Calculations on ZnLiP [F-43m, No. 216] (biaxial ε∥ = -3%, (111) plane) with PBEsol yield an E_strained − E_unstrained of 17.04 meV/atom and an average in-plane stress (tensile positive) of -5.894 GPa.
Calculations on Cs2SeCl4Br2 [I4/mmm] (+3% biaxial strain in the (001) plane, other dimensions held) with PBEsol yield an E_strained − E_unstrained of 4.243 meV/atom and an average in-plane stress (tensile positive) of 0.660 GPa.
Calculations on CuKO [I4/mmm, No. 139] (biaxial ε∥ = -1.5%, (001) plane) with SevenNet-l3i5 (machine-learned potential) yield an E_strained − E_unstrained of 2.240 meV/atom and an average in-plane stress (tensile positive) of -1.215 GPa.
Calculations on zincite (ZnO) (shear strain of +6.75% between the [0001] and [1-100] directions) with rSCAN yield an E_strained − E_unstrained of 6.566 meV/atom and a stress in shear of 2.644 GPa.
Calculations on CdSe [Fm-3m] (+2% biaxial strain in the (001) plane, other dimensions held) with PET-MAD-S 1.6 (machine-learned potential) yield an E_strained − E_unstrained of 7.849 meV/atom and an average in-plane stress (tensile positive) of 2.584 GPa.
With LDA, we obtain for SnAlCuSe4 [I-4, No. 82] (biaxial ε∥ = -1%, (001) plane) an E_strained − E_unstrained of 0.960 meV/atom and an average in-plane stress (tensile positive) of -0.621 GPa.
With PET-OMAD-S (machine-learned potential), we obtain for Zn3MgSe3Te [P3m1, No. 156] (biaxial ε∥ = +0.5%, (11-20) plane) an E_strained − E_unstrained of 0.353 meV/atom and an average in-plane stress (tensile positive) of 0.461 GPa.
Calculations on AgZnPO4 [I-4] (+0.8% biaxial strain in the (001) plane) with MS0 yield an E_strained − E_unstrained of 0.338 meV/atom and an average in-plane stress (tensile positive) of 0.556 GPa.
Calculations on ZrAuIn [F-43m] (-2.25% biaxial strain in the (111) plane, other dimensions held) with vdW-DF3-opt2 yield an E_strained − E_unstrained of 20.63 meV/atom and an average in-plane stress (tensile positive) of -6.781 GPa.
Calculations on Ag2BaGeSSe3 [P1, No. 1] (uniaxial strain ∥ [100]: -2%) with PBEsol yield an E_strained − E_unstrained of 1.162 meV/atom and a uniaxial stress (tension positive) of -0.751 GPa.
Calculations on gamma-InSe [R3m] (-3% biaxial strain in the (0001) plane, other dimensions held) with r²SCAN+D4 yield an E_strained − E_unstrained of 17.05 meV/atom and an average in-plane stress (tensile positive) of -3.187 GPa.
With rigid-ion Morse (force field), we obtain for Mg2ZnO3 [Immm] (+0.8% uniaxial strain along [001]) an E_strained − E_unstrained of 0.489 meV/atom and a uniaxial stress (tension positive) of 2.080 GPa.